{"compound": "AlMn8NbHf2", "space_group": "P3m1", "method": "BEEF-vdW", "mean density of states in a window of roughly ±0.4 eV centred on E_F [states/eV per atom]": 1.224, "spin polarisation in the vicinity of the Fermi level [%]": 5.22, "max. atomic spin moment m_s [μB]": 0.936}
{"compound": "Co6TiSi6", "space_group": "P6/mmm", "method": "r²SCAN", "mean density of states in a window of roughly ±0.4 eV centred on E_F [states/eV per atom]": 0.510, "spin polarisation in the vicinity of the Fermi level [%]": -2.94, "max. atomic spin moment m_s [μB]": 0.585}
{"compound": "Al6Cu2Ni3Co", "space_group": "Amm2", "method": "PBEsol", "mean density of states in a window of roughly ±0.4 eV centred on E_F [states/eV per atom]": 0.391}
{"compound": "Mg4Nb4Fe3RuNi4", "space_group": "P-43m", "method": "PBEsol", "mean density of states in a window of roughly ±0.4 eV centred on E_F [states/eV per atom]": 0.818, "ΔH_mix relative to MgNbRuNi (F-43m) and MgNbFeNi (F-43m) [meV atom⁻¹]": 2.665}
{"compound": "Au4Ta", "space_group": "I4/mmm", "method": "HSEsol", "mean density of states in a window of roughly ±0.4 eV centred on E_F [states/eV per atom]": 0.352}
{"compound": "Zr7C2N5", "space_group": "C2/m", "system": "neutral vacancy on the nitrogen sublattice (V_N) (site 1 of 3), cell size N_atoms = 42", "method": "r²SCAN+SOC", "mean density of states in a window of roughly ±0.4 eV centred on E_F [states/eV per atom]": 0.260}
{"compound": "GaPt2Mg", "space_group": "I4/mmm", "system": "zinc on the magnesium site (Zn_Mg), 1 in every 8 substituted", "method": "r²SCAN+D3(BJ)", "mean density of states in a window of roughly ±0.4 eV centred on E_F [states/eV per atom]": 0.234}
{"compound": "FeMnGe", "space_group": "P31m", "system": "lead on the germanium site (Pb_Ge) (next to 6 Fe and 3 Mn), 1 in every 9 substituted", "method": "PBEsol", "mean density of states in a window of roughly ±0.4 eV centred on E_F [states/eV per atom]": 0.771, "spin polarisation in the vicinity of the Fermi level [%]": -16.34, "max. atomic spin moment m_s [μB]": 2.957}
{"compound": "NiZr5Sb3", "space_group": "P6_3/mcm", "method": "HISS", "remark": "doubtful: the cells may be in different spin or electronic states, so their differences needn't come from the stated change", "mean density of states in a window of roughly ±0.4 eV centred on E_F [states/eV per atom]": 0.455}
{"compound": "2H-tantalum(IV) sulfide", "method": "HSE06+D3(BJ)", "mean density of states in a window of roughly ±0.4 eV centred on E_F [states/eV per atom]": 0.526}
{"compound": "Mo3P", "space_group": "I-42m", "system": "Se substituting for P, 12.5% Se", "method": "PBEsol", "mean density of states in a window of roughly ±0.4 eV centred on E_F [states/eV per atom]": 0.701}
{"compound": "C11b AlCr2", "space_group": "I4/mmm", "system": "molybdenum on the chromium site (Mo_Cr), x_Mo = 25%", "method": "r²SCAN", "mean density of states in a window of roughly ±0.4 eV centred on E_F [states/eV per atom]": 0.706}
{"compound": "Sc2NO", "space_group": "R-3m", "method": "HSE06", "mean density of states in a window of roughly ±0.4 eV centred on E_F [states/eV per atom]": 0.213}
{"compound": "MgScZnIn", "space_group": "F-43m", "method": "MS0", "mean density of states in a window of roughly ±0.4 eV centred on E_F [states/eV per atom]": 0.390}
{"compound": "pentavanadium octasulfide (V5S8)", "space_group": "C2/m", "system": "indium on the vanadium site (In_V) (site 3 of 3), 1 in every 10 substituted", "method": "PBEsol", "remark": "doubtful: the cells may be in different spin or electronic states, so their differences needn't come from the stated change", "mean density of states in a window of roughly ±0.4 eV centred on E_F [states/eV per atom]": 0.656}
{"compound": "CuGeAsSe", "space_group": "R3m", "method": "LDA", "mean density of states in a window of roughly ±0.4 eV centred on E_F [states/eV per atom]": 0.197}